DFT results

single Ir atom adsorbed on W(100) | r2SCAN+rVV10 (remark: the slab's magnetism may be an artefact) | shortest distance to an W atom at the most stable adsorption site 2.58 Å | vertical distance above the outermost atom of the clean surface, at the minimum-energy site 1.14 Å | Bader charge in the ground-state adsorption site -1.23 e | absolute value of the Hirshfeld-projected spin moment on the adatom, most stable site 0.00 μ_B